Simulation summary

Task: estimate the PBEsol result for Cu [Fm-3m] (sheared along [11-2] on the (111) plane with hydrostatic pressure held at 8 GPa, remaining stresses relaxed, stress and strain referenced to the hydrostatically compressed crystal).
Answer: true (Cauchy) shear stress when sheared by 17.5% 2.58 GPa

Task: estimate the r²SCAN result for ordered C-for-Si substitution (1 per 8 Si sites) in Si [Fd-3m] (cell formula Si$_7$C, SG P-43m, charge 0, shear plane (111), shear direction [11-2], other σ$_{ij}$ = 0).
Answer: true (Cauchy) shear stress when sheared by 1.4% 1.01 GPa, true (Cauchy) shear stress when sheared by 3.5% 2.42 GPa, true (Cauchy) shear stress when sheared by 7% 4.47 GPa, true (Cauchy) shear stress when sheared by 10.5% 6.07 GPa, true (Cauchy) shear stress when sheared by 14% 7.11 GPa and true (Cauchy) shear stress when sheared by 17.5% 7.75 GPa

Task: estimate the r²SCAN result for Al [Fm-3m] (in shear on (110) along [1-10], other stresses relaxed) (remark: past the first instability in r2SCAN).
Answer: true (Cauchy) shear stress when sheared by 20% 6.10 GPa, true (Cauchy) shear stress when sheared by 21% 6.06 GPa, true (Cauchy) shear stress when sheared by 21.9% 5.92 GPa, true (Cauchy) shear stress when sheared by 22.8% 5.65 GPa and true (Cauchy) shear stress when sheared by 24.5% 4.46 GPa

Q: What does RPBE give for an ordered alloy with Y on 1 of 8 Al sites in AlN [P63mc] (wurtzite structure, neutral Al7YN8 cell of symmetry P3m1, in shear on (10-10) along [-12-10], other stresses relaxed)?
A: The true (Cauchy) shear stress when sheared by 1.4% is 1.20 GPa, the true (Cauchy) shear stress when sheared by 3.5% is 2.97 GPa, the true (Cauchy) shear stress when sheared by 7% is 5.67 GPa, the true (Cauchy) shear stress when sheared by 10.5% is 7.94 GPa, the true (Cauchy) shear stress when sheared by 14% is 9.71 GPa and the true (Cauchy) shear stress when sheared by 17.5% is 11.0 GPa.

Q: What does RPBE give for ZrO$_2$ [P4$_2$/nmc] (tetragonal structure, in shear on (010) along [100], other stresses relaxed) (remark: past the first instability in r2SCAN)?
A: The true (Cauchy) shear stress when sheared by 10.5% is 13.4 GPa, the true (Cauchy) shear stress when sheared by 12.2% is 14.9 GPa, the true (Cauchy) shear stress when sheared by 13.1% is 15.5 GPa, the true (Cauchy) shear stress when sheared by 14% is 15.3 GPa and the true (Cauchy) shear stress when sheared by 17.5% is 8.60 GPa.

Task: estimate the PBEsol result for Mo [Im-3m] (in shear on (001) along [100], other stresses relaxed).
Answer: true (Cauchy) shear stress when sheared by 21% 20.8 GPa, true (Cauchy) shear stress when sheared by 22.8% 21.7 GPa, true (Cauchy) shear stress when sheared by 24.5% 22.0 GPa, true (Cauchy) shear stress when sheared by 26.2% 21.4 GPa and true (Cauchy) shear stress when sheared by 28% 19.4 GPa

Q: What does r²SCAN give for Ag [Fm-3m] (in shear on (001) along [100], other stresses relaxed)?
A: The true (Cauchy) shear stress when sheared by 1.4% is 0.58 GPa, the true (Cauchy) shear stress when sheared by 3.5% is 1.44 GPa, the true (Cauchy) shear stress when sheared by 7% is 2.61 GPa, the true (Cauchy) shear stress when sheared by 8.8% is 2.93 GPa, the true (Cauchy) shear stress when sheared by 10.5% is 3.11 GPa and the true (Cauchy) shear stress when sheared by 11.4% is 3.08 GPa.

Q: What does r²SCAN give for Ta [Im-3m] ((112)[-1-11] shear test under a steady hydrostatic tensile preload of 2 GPa, otherwise free to deform, stress and strain zeroed after preloading) (remark: past the first instability in r2SCAN)?
A: The true (Cauchy) shear stress when sheared by 17.5% is 5.94 GPa, the true (Cauchy) shear stress when sheared by 19% is 5.97 GPa, the true (Cauchy) shear stress when sheared by 21% is 5.91 GPa and the true (Cauchy) shear stress when sheared by 24.5% is 5.31 GPa.

Task: estimate the r²SCAN result for BAs [F-43m] (in shear on (111) along [-1-12], other stresses relaxed).
Answer: true (Cauchy) shear stress when sheared by 1.4% 1.75 GPa, true (Cauchy) shear stress when sheared by 3.5% 4.46 GPa, true (Cauchy) shear stress when sheared by 7% 9.18 GPa, true (Cauchy) shear stress when sheared by 10.5% 14.1 GPa, true (Cauchy) shear stress when sheared by 14% 18.9 GPa and true (Cauchy) shear stress when sheared by 17.5% 23.6 GPa

Task: estimate the PBEsol result for SiC [F-43m] (in shear on (111) along [11-2], other stresses relaxed).
Answer: true (Cauchy) shear stress when sheared by 21% 20.6 GPa, true (Cauchy) shear stress when sheared by 24.5% 22.4 GPa, true (Cauchy) shear stress when sheared by 28% 23.7 GPa, true (Cauchy) shear stress when sheared by 31.5% 24.8 GPa, true (Cauchy) shear stress when sheared by 35% 25.7 GPa and true (Cauchy) shear stress when sheared by 38.5% 26.3 GPa

Q: What does r²SCAN give for an ordered alloy with Al on 1 of 2 Ga sites in GaN [P63mc] (wurtzite structure, neutral GaAlN2 cell of symmetry P3m1, Al fills whole (0001) planes, in shear on (10-10) along [-12-10], other stresses relaxed)?
A: The true (Cauchy) shear stress when sheared by 1.4% is 1.74 GPa, the true (Cauchy) shear stress when sheared by 3.5% is 4.32 GPa, the true (Cauchy) shear stress when sheared by 7% is 8.45 GPa, the true (Cauchy) shear stress when sheared by 10.5% is 12.2 GPa, the true (Cauchy) shear stress when sheared by 14% is 15.4 GPa and the true (Cauchy) shear stress when sheared by 17.5% is 17.9 GPa.

Q: What does PBEsol give for ordered C-for-In substitution (1 per 8 In sites) in InP [F-43m] (cell formula In$_7$CP$_8$, SG F-43m, charge 0, shear plane (111), shear direction [11-2], other σ$_{ij}$ = 0)?
A: The true (Cauchy) shear stress when sheared by 1.4% is 0.27 GPa, the true (Cauchy) shear stress when sheared by 3.5% is 0.65 GPa, the true (Cauchy) shear stress when sheared by 7% is 1.20 GPa, the true (Cauchy) shear stress when sheared by 10.5% is 1.61 GPa, the true (Cauchy) shear stress when sheared by 14% is 1.87 GPa and the true (Cauchy) shear stress when sheared by 16.1% is 1.92 GPa.

Task: estimate the RPBE result for ordered B-for-Ga substitution (1 per 8 Ga sites) in GaAs [F-43m] (cell formula Ga$_7$BAs$_8$, SG F-43m, charge 0, shear plane (111), shear direction [11-2], other σ$_{ij}$ = 0).
Answer: true (Cauchy) shear stress when sheared by 21% 4.94 GPa, true (Cauchy) shear stress when sheared by 24.5% 5.19 GPa, true (Cauchy) shear stress when sheared by 28% 5.32 GPa, true (Cauchy) shear stress when sheared by 31.5% 5.29 GPa and true (Cauchy) shear stress when sheared by 35% 3.93 GPa

Task: estimate the r²SCAN result for NiAl [Pm-3m] (under (110)[1-11] shear, all other stress components relaxed).
Answer: true (Cauchy) shear stress when sheared by 21% 7.74 GPa, true (Cauchy) shear stress when sheared by 24.5% 8.43 GPa, true (Cauchy) shear stress when sheared by 28% 9.09 GPa, true (Cauchy) shear stress when sheared by 28.9% 9.28 GPa, true (Cauchy) shear stress when sheared by 29.8% 9.37 GPa and true (Cauchy) shear stress when sheared by 31.5% 9.28 GPa

Q: What does PBEsol give for Ru [P6$_3$/mmc] ((0001)[1-100] shear test under a steady hydrostatic tensile preload of 2 GPa, otherwise free to deform, stress and strain zeroed after preloading)?
A: The true (Cauchy) shear stress when sheared by 17.5% is 9.83 GPa.

Q: What does r²SCAN give for Nb [Im-3m] (in shear on (110) along [1-11], other stresses relaxed) (remark: the structure may change to another form before the highest stress)?
A: The true (Cauchy) shear stress when sheared by 17.5% is 6.17 GPa, the true (Cauchy) shear stress when sheared by 21% is 6.78 GPa, the true (Cauchy) shear stress when sheared by 22.8% is 6.72 GPa and the true (Cauchy) shear stress when sheared by 24.5% is 6.26 GPa.